According to DD-RSH-CAM, the C_i defect in tetragonal AlGaSb2 (P-4m2, tetragonal) (ordered alloy) has a d_min(C–Al), q = +1 of 1.94 Å, a d_min(C–Al), q = 0 of 1.93 Å, a d_min(C–Ga), q = -1 of 2.00 Å and a d_min(C–Ga), q = -2 of 1.97 Å.